DFT results

| Compound | Space group | Method | Result |
|---|---|---|---|
| C15 TbMn<sub>2</sub> | - | r2SCAN | highest spin magnetic moment μ<sub>spin</sub> in any atom-centred sphere with 4f moments left out 3.89 μB; energy change from the most favourable altermagnetic order to the most favourable competing order -15 meV per magnetic atom |
| TbCoC | P4<sub>2</sub>/mmc | r2SCAN | highest spin magnetic moment μ<sub>spin</sub> in any atom-centred sphere with 4f moments left out 1.34 μB; energy change from the most favourable altermagnetic order to the most favourable competing order -140 meV per magnetic atom |
| Tb<sub>2</sub>Fe<sub>2</sub>Si<sub>2</sub>C | C2/m | r2SCAN | highest spin magnetic moment μ<sub>spin</sub> in any atom-centred sphere with 4f moments left out 1.48 μB |
| DyMn2Ge2 | I4/mmm | r2SCAN | highest spin magnetic moment μ<sub>spin</sub> in any atom-centred sphere with 4f moments left out 3.51 μB |
| pyrochlore Nd<sub>2</sub>Tc<sub>2</sub>O<sub>7</sub> | - | r2SCAN | highest spin magnetic moment μ<sub>spin</sub> in any atom-centred sphere with 4f moments left out 1.71 μB; energy change from the most favourable altermagnetic order to the most favourable competing order -6.2 meV per magnetic atom |
| Nd2NiO4 | P42/ncm | r²SCAN+U | highest spin magnetic moment μ<sub>spin</sub> in any atom-centred sphere with 4f moments left out 1.61 μB; average spin splitting within 1 eV below the valence band maximum 0.007 eV; avg. spin splitting (CBM to CBM + 1 eV) 0.011 eV; energy change from the most favourable altermagnetic order to the most favourable competing order 0.0 meV per magnetic atom |
| Er3Fe4Ge4 | Immm | r2SCAN | highest spin magnetic moment μ<sub>spin</sub> in any atom-centred sphere with 4f moments left out 2.63 μB; energy change from the most favourable altermagnetic order to the most favourable competing order -191 meV per magnetic atom |
| Ba4ErRu3O12 | Cm | r2SCAN | highest spin magnetic moment μ<sub>spin</sub> in any atom-centred sphere with 4f moments left out 1.29 μB |